r2SCAN meta-GGA predicts that an O atom (neighbours Ga at 1.88 Å (which has 3 O), Ga at 1.92 Å (5 O), Ga at 1.93 Å (5 O); 2.91 Å from the defect) at an O vacancy with one H 2.8 Å away (charge -1; as H on metal; the missing O was bonded to 3 Ga; the metals nearest to the vacant site are Ga at 1.5 Å, Ga at 1.7 Å, Ga at 2.2 Å, Ga at 3.2 Å and Ga at 3.3 Å) in amorphous In-Ga oxide (In:Ga = 1:5) (remark: not checked against measurements; a learned potential made the glass; metals trap two of the electrons, and in HSE06 such forms are almost never as stable as charge +1; without the cell's charged background, about 0.2 eV higher per unit of positive charge; with the core hole its sign may differ) has an O 1s XPS binding energy shift (initial-state approximation) referenced to the mean of all O sites in the defect-free film of -0.54 eV and an initial-state oxygen 1s core-electron binding energy minus that of the same atom without the defect of -0.81 eV.